{"compound": "InBeP", "space_group": "#129", "system": "at the lattice parameters of LiBeP", "method": "WC", "theoretical band-gap energy [eV]": 0.00}
{"compound": "CsAlO2", "space_group": "Fd-3m", "method": "GLLB-SC", "theoretical band-gap energy [eV]": 8.20}
{"compound": "MnFe₄", "space_group": "#166", "method": "LDA", "remark": "doubtful", "theoretical band-gap energy [eV]": 0.00}
{"compound": "Au2ClI", "space_group": "P4mm", "method": "LDA+U", "theoretical band-gap energy [eV]": 0.00}
{"compound": "ordered Sn₀.₅Ge₀.₅S₂", "space_group": "#10", "method": "HSE06@PBE", "theoretical band-gap energy [eV]": 1.57}
{"compound": "AsSbSTe₂", "system": "freestanding sheet", "method": "HSE06+D3(BJ)", "remark": "doubtful: the k-points may have missed a band edge, or a crossing of bands", "theoretical band-gap energy [eV]": 1.36}
{"compound": "Na₂SrGeS₄", "space_group": "#121", "system": "+3% uniaxial deformation along [001], cell otherwise fixed", "method": "r2SCAN", "theoretical band-gap energy [eV]": 2.91, "lab value": "unstrained Na2SrGeS4 (trigonal): band gap 3.8 eV"}
{"compound": "cubic perovskite cesium tin iodide", "method": "B3PW91", "theoretical band-gap energy [eV]": 0.83}